Simulation summary

crystal, system, method, remark, energy relative to AcBbA BaAcB stacking [meV per unit cell]
bilayer of α-In2Se3-type In2Te3 (fourfold side down) on α-In2Se3-type In2Te3 (fourfold side up) in AcBbA AcCbA stacking, "site order: bottom to top, uppercase = anion", HSE06-D3(BJ) on r2SCAN+rVV10 geometries, "not checked against measurements; sensitive to the layer spacing, which this method didn't relax", 173.50